Simulation summary

At the ωB97M-V with measured sublimation enthalpies level, the reaction 2/3 Al(CH3)3(g) + MoO2Br2(g) → Mo(s) + 2/3 AlBr3(g) + 2 CO(g) + 3 H2(g) (remark: this method missed its lab check) shows an enthalpy change of the reaction at 298 K of 0.13 eV. At the ωB97M-V with measured sublimation enthalpies level, the reaction Ru(CH2CHCHCH2)(PhEt)(g) + 2 (CH3)3CNH2(g) → Ru(s) + 9 C2H4(g) + 2 HCN(g) (PhEt: ethylbenzene) (remark: this method missed its lab check) shows an enthalpy change of the reaction at 298 K of 7.96 eV.